DFT results

Compound  Symmetry  Method  Remark  Magnetic moment [μB/atom]
IrCrO₄  #109  DFT (r2SCAN)  the magnetic order is undecided  0.19
Ti₆Zn₃Li₃O₁₆  #4  hybrid DFT (HSE06)  -  0.00
inverse spinel magnesium gallate  #74  DFT (r2SCAN)  -  0.00
FeTaB  #189  DFT (r2SCAN)  -  0.11